PET-MAD-S 1.6+D3(BJ) (machine-learned potential) run on tetragonal BeGaAlTe₄ (I-4), +1.6% biaxial strain parallel to (001), zero out-of-plane strain finished: energy relative to the unstrained cell = 3.837 meV/atom, mean in-plane stress, positive in tension = 1.301 GPa
MACE-MPA-0 (machine-learned potential) run on tetragonal Rb₂Sc₂F₄Br₃Cl (I4mm), -1.5% biaxial strain parallel to (001) finished: energy relative to the unstrained cell = 4.633 meV/atom, mean in-plane stress, positive in tension = -1.992 GPa